Computed values

Calculations on Al2AcGe2 (No. 139) with DFT-r2SCAN yield a formation enthalpy of -0.43 eV per atom. With DFT-HSE06, we obtain for rhombohedral perovskite mercury titanate (No. 167) a V/N of 11.3 A^3/atom. With DFT-HSE06, we obtain for Pb2Rb2S3 (No. 15) a computed direct gap E_g^dir of 2.66 eV. With DD-RSH-CAM with spin-orbit coupling, we obtain for Tl3Cs2I5Br2 (No. 123) a computed bandgap difference (lowest direct − fundamental, DD-RSH-CAM) of 0.00 eV. Calculations on Ag3SBr (Pm-3m) with HSE06+D3 yield a formation enthalpy of -0.14 eV per atom. With r2SCAN+rVV10, we obtain for K4Zn3In2Sb3 (P3m1) a magnetic moment per atom of 0.00 Bohr magnetons per atom. Calculations on RbBrCl2 (No. 62) with r2SCAN+rVV10 yield a magnetic moment per atom of 0.00 Bohr magnetons per atom. Calculations on Mn2Rb3F9 (No. 5) with r2SCAN+U+rVV10 yield a V/N of 15.0 A^3/atom.